Simulation summary

Within PBEsol, adsorbed C* on the (0001) facet of Ru in P6_3/mmc (C coordinated to 1 edge Ru at the A step (close-packed, square microfacet) of the unreconstructed stepped (01-19) surface, 10.5 Å mean terrace width, A/B steps alternating, 1 C every 8.1 Å along the step) (remark: not checked against measurements; on a coarse k-mesh; may be a saddle) is found to have an energy relative to the most stable step site of 2.44 eV.

Within PBEsol, adsorbed Se* on the (111) facet of Cu in Fm-3m (non-reconstructed (557) slab, terraces 12.4 Å across, Se at the (100)-type close-packed step, line density 1/(7.6 Å), Se–Cu bonds: 2 to the step edge) (remark: not checked against measurements; on a coarse k-mesh; may be a saddle) is found to have an energy relative to the most stable step site of 0.91 eV.